formula & space group & case & theory & remark & result & observed \\
\hline
Hf2PtS5Se & - & sheet, +1% uniaxial strain in its plane, at right angles to a shortest lattice vector & MACE-MPA-0 (machine-learned potential) & - & strain-induced change in total energy 0.555 meV/atom; σ2D (uniaxial, tensile positive) 0.485 N/m & - \\
HfSnSi2O8 & No. 119 & +3% shear strain between [100] and [001] & DFT-PBE & - & mean nearest-neighbour distance 1.718 angstrom; d_min(Sn–first shell) 2.115 angstrom; longest Sn bond length in the first coordination shell 2.361 angstrom & - \\
CdZnTe2 & P3m1 & - & Stillinger-Weber (force field) & - & single-crystal elastic constant C44 16.62 GPa; νH 0.315; longitudinal wave speed cL in a polycrystal 3.614 km s⁻¹; transverse wave speed cT in a polycrystalline solid 1.877 km s⁻¹; Debye characteristic temperature from elastic data 199.0 K & - \\
NbCu & No. 187 & - & DFT-PBEsol & - & formation energy 0.2 eV atom⁻¹ & - \\
thorium diantimonide & No. 129 & - & DFT-PBEsol & - & unit-cell parameter a 4.366 angstrom; lattice parameter c 8.999 angstrom; density 9.208 g/cm^3; mean nearest-neighbour distance 3.150 angstrom; d_min(Sb–first shell) 3.087 angstrom; longest Sb bond length in the first coordination shell 3.317 angstrom & a = 4.353, c = 9.172 Å (Cu2Sb type (C38), X-ray diffraction) \\
germanium & - & sheet & DFT-PBEsol & - & WF 4.6 eV & - \\
Li2HOCl & Pnma & - & DFT-PBEsol & doubtful & directionally averaged hole effective mass (harmonic mean) 3.980 m_0 & - \\
CaMgAsI & No. 25 & +3% biaxial strain in the (001) plane & DFT-PBEsol & doubtful & average electronic part of the relative permittivity 5.512; orientationally averaged refractive index in the long-wavelength limit 2.348 & - \\